DFT (LDA) gives a neutral vacant Au site in lanthanum gold nitride LaAuN in P4/nmm (calculated in a cell of 24 atoms) an average DOS within approximately ±0.4 eV of the Fermi level of 0.266 states/eV per atom.

DFT-PBEsol predicts that neutral C in an interstitial position in intermetallic Pt3Au in R-3m (calculated in a cell of 36 atoms) (remark: doubtful: it relaxed to a cell whose proportions differ from the given one's by over 8%) has an average DOS within approximately ±0.4 eV of the Fermi level of 1.047 states/eV per atom.

DFT-r2SCAN predicts that a substitutional Co impurity at the Ti site in AlTi2C MAX phase (on 1 of 16 sublattice sites) has an average DOS within approximately ±0.4 eV of the Fermi level of 0.477 states/eV per atom.

DFT (LDA) gives Nb2CN in P3m1 an average DOS within approximately ±0.4 eV of the Fermi level of 0.361 states/eV per atom.

BEEF-vdW gives intermetallic Ru2Co3Ni5Ag6 in P1 an average DOS within approximately ±0.4 eV of the Fermi level of 1.113 states/eV per atom, a spin polarization ratio near the Fermi energy of -49.73 % and a maximum atom-resolved spin moment of 1.779 Bohr magnetons.

DFT-r2SCAN predicts that a neutral Pt-on-Y antisite in Y2Pt9Ag in P4/mmm (24-atom cell) has an average DOS within approximately ±0.4 eV of the Fermi level of 0.879 states/eV per atom.

r2SCAN+D3(BJ) predicts that a neutral Si vacancy in Pd8Si2S in P-1 (33-atom cell) has an average DOS within approximately ±0.4 eV of the Fermi level of 0.438 states/eV per atom.

DFT-PBEsol predicts that a neutral vacant Au site (next to 3 Ba and 6 Mg) in intermetallic Ba3Mg4Au4 in Immm (calculated in a cell of 33 atoms) has an average DOS within approximately ±0.4 eV of the Fermi level of 0.573 states/eV per atom.

DFT-HSE06 gives intermetallic TiNi2Al5 in I4/mmm an average DOS within approximately ±0.4 eV of the Fermi level of 0.223 states/eV per atom.

DFT-r2SCAN gives a substitutional Hg impurity at the In site in intermetallic HfPdIn in P31m (on 1 of 9 sublattice sites) an average DOS within approximately ±0.4 eV of the Fermi level of 0.438 states/eV per atom.

DFT-PBEsol gives a substitutional La impurity at the Nb site in niobium sulfide Nb3S4 in P63/m (16.7% La doping) an average DOS within approximately ±0.4 eV of the Fermi level of 0.467 states/eV per atom.

r2SCAN+rVV10 predicts that a neutral Mn-on-vanadium antisite defect (site 1 of 2) in manganese vanadium oxide Mn2V3O8 in C2/m (calculated in a cell of 26 atoms) (remark: doubtful: the average over energy may be far from the value at the Fermi level itself, and can even change the other way) has an average DOS within approximately ±0.4 eV of the Fermi level of 0.248 states/eV per atom.

HISS gives a substitutional Ag impurity at the Pt site (site 1 of 3) in sodium platinum silicide Na3Pt10Si5 in R32 (on 1 of 20 sublattice sites) an average DOS within approximately ±0.4 eV of the Fermi level of 0.212 states/eV per atom.

DFT (LDA) predicts that a substitutional In impurity at the Ta site in 3R-TaSe2 in R3m (25% In doping) has an average DOS within approximately ±0.4 eV of the Fermi level of 0.447 states/eV per atom.

HSE03 predicts that a neutral vacant Zn site (14-fold site) in intermetallic ScCu2Zn10 in P-1 (calculated in a cell of 26 atoms) has an average DOS within approximately ±0.4 eV of the Fermi level of 0.317 states/eV per atom.

DFT-PBEsol predicts that ordered LuSe0.25S0.75 in Pm-3m has an average DOS within approximately ±0.4 eV of the Fermi level of 0.391 states/eV per atom, a Hill-averaged shear modulus GH of 43.22 GPa, a modulus of elasticity (Hill average) of 114.3 GPa, a maximum phonon frequency at Γ (simulation cell) of 281.2 cm-1, a formation energy referenced to the Fm-3m phases of LuS and LuSe of 22.63 meV atom⁻¹ and an isotropic Poisson ratio (VRH) of 0.323.

DFT-PBEsol predicts that a substitutional Zn impurity at the Ag site (site 3 of 6) in intermetallic Ag2Cu in P3m1 (on 1 of 24 sublattice sites) has an average DOS within approximately ±0.4 eV of the Fermi level of 0.270 states/eV per atom.

DFT-HSE06 predicts that a neutral Sc-on-Cu antisite in Sc3NiCu2 in Cmmm (24-atom cell) has an average DOS within approximately ±0.4 eV of the Fermi level of 0.553 states/eV per atom.

r2SCAN+SOC predicts that a substitutional Zn impurity at the Al site (site 4 of 5) in intermetallic La2AgAl7 in P4mm (on 1 of 28 sublattice sites) has an average DOS within approximately ±0.4 eV of the Fermi level of 0.303 states/eV per atom.

DFT-HSE06 gives a substitutional Ge impurity at the Al site (next to 6 Pt and 6 W) in intermetallic WPtAl in I-4m2 (on 1 of 8 sublattice sites) an average DOS within approximately ±0.4 eV of the Fermi level of 0.340 states/eV per atom.

DFT-HSE06 predicts that intermetallic WCrFe in Imma has an average DOS within approximately ±0.4 eV of the Fermi level of 0.652 states/eV per atom.

r2SCAN+SOC gives a substitutional Li impurity at the Ag site in intermetallic Ca2Ag in I4/mmm (on 1 of 9 sublattice sites) an average DOS within approximately ±0.4 eV of the Fermi level of 0.815 states/eV per atom.

DFT-HSE06 gives a neutral vacant O site (site 1 of 3) in barium manganese cobalt oxide Ba3Mn2CoO9 in R3m (calculated in a cell of 30 atoms) an average DOS within approximately ±0.4 eV of the Fermi level of 0.000 states/eV per atom, a total spin moment per cell of 0.000 Bohr magnetons and a maximum atom-resolved spin moment of 2.699 Bohr magnetons.

DFT-HSE06 gives a substitutional Bi impurity at the Sc site (next to 3 Sb, 2 Sc and 3 Te) in Sc10Sb3Te3 in P-62m (on 1 of 20 sublattice sites) an average DOS within approximately ±0.4 eV of the Fermi level of 0.573 states/eV per atom.

DFT-HSE06 predicts that intermetallic WRh5 in P-62m has an average DOS within approximately ±0.4 eV of the Fermi level of 0.745 states/eV per atom.

DFT-r2SCAN predicts that the barium calcium bismuth oxide Ba2CaBiO6 in R-3 has an average DOS within approximately ±0.4 eV of the Fermi level of 0.842 states/eV per atom.

rVV10 gives Mo3Re2S10 in Cm an average DOS within approximately ±0.4 eV of the Fermi level of 0.435 states/eV per atom.

HSEsol gives Hf substituting for Ta in Ta2RhAl3 in P63/mmc (1 in 12) an average DOS within approximately ±0.4 eV of the Fermi level of 0.455 states/eV per atom.

DFT-HSE06 predicts that a substitutional Sb impurity at the Si site (6-fold site) in titanium tantalum silicide TiTaSi in P31m (on 1 of 9 sublattice sites) (remark: doubtful: the average over energy may be far from the value at the Fermi level itself, and can even change the other way) has an average DOS within approximately ±0.4 eV of the Fermi level of 0.578 states/eV per atom.

DFT-r2SCAN gives a neutral vacant Mo site (site 1 of 3) in tungsten molybdenum nitride WMo5N6 in R32 (calculated in a cell of 48 atoms) an average DOS within approximately ±0.4 eV of the Fermi level of 0.491 states/eV per atom.

DFT-PBEsol predicts that intermetallic CaIrGa3 in I4mm has an average DOS within approximately ±0.4 eV of the Fermi level of 0.463 states/eV per atom.

HSEsol predicts that a substitutional Sn impurity at the Al site (next to 6 Al and 6 Ga) in ordered Ga0.4Al0.6 in R-3m (on 1 of 21 sublattice sites) has an average DOS within approximately ±0.4 eV of the Fermi level of 0.329 states/eV per atom.